## Y₂OTe₂(112̄0) [#187], thickness t = 4.0 Å
DFT-PBE results
IP: 4.22 eV